Calculated properties

SCAN0 run on wurtzite-stannite Ag2HgSnSe4 (remark: doubtful) finished: calculated largest Eg near the Fermi energy = 1.036 eV, calculated electronic gap between occupied and empty levels = 1.036 eV